Formula & Space group & System & Functional & Result & experiment \\
\hline
MnAl & Pm-3m & - & DFT-LDA & density of states within about 0.2 eV of the Fermi level 1.088 states/eV per atom; mean Fermi velocity 2.766 10⁵ m/s; spin polarisation near the Fermi level -80.64 %; largest spin moment on one atom 1.684 μB & MnAl (τ, P4/mmm): ordered moment 1.94 μB (for Mn) \\
trigonal LiMo$_{3}$Se$_{6}$ & #164 & - & PBE+D3(BJ) & density of states within about 0.2 eV of the Fermi level 0.536 states/eV per atom & - \\
BiSb$_{3}$Se$_{3}$Te$_{3}$ & - & freestanding sheet, -1.2% biaxial strain in its plane & HSE06@PBE & calculated smallest direct gap 1.330 eV & - \\
tetragonal SrCaGa$_{2}$H$_{2}$F$_{8}$ & #139 & -2% biaxial strain in the (100) plane & DFT (PBEsol) & calculated smallest direct gap 4.734 eV & - \\